DFT results

amorphous InGaZnO₄ cooled from the melt at 270 K/ps, Ga atom (bonded to 4 O; 3.65 Å from the defect) at interstitial H (charge +1; as a hydroxyl; nearest metals Ga at 2.3 Å, Zn at 2.5 Å, Zn at 2.7 Å, In at 2.8 Å and In at 3.5 Å) by LAK on r²SCAN geometries (remark: such values missed their lab check; a learned potential made the glass; includes a lasting rearrangement of the glass) → quadrupole coupling C_Q of ⁷¹Ga 10.5 MHz